Calculated properties

r2SCAN+rVV10 predicts that C14H10BrN3O3 (P1, triclinic) has an electron effective mass along a direction 2° from [100] of 6.3 mₑ and an electron effective mass perpendicular to the ac plane of 8.4 mₑ.
r2SCAN with spin–orbit coupling predicts that SnBr4·5H2O (C2/c, monoclinic) has a SOC-corrected r2SCAN band gap of 2.77 eV.
r²SCAN predicts that Sc4Pt3Cu (R-3m, rhombohedral) has a ρλ product along the least favorable axis of 12.7 ×10⁻¹⁶ Ω m².
r²SCAN predicts that Rb2PbNb2O7 (Imm2) has a Bader partial charge averaged over Rb sites of 0.85 e, a Bader partial charge averaged over Pb sites of 1.43 e, a Bader partial charge averaged over Nb sites of 2.80 e and a Bader partial charge averaged over O sites of -1.25 e.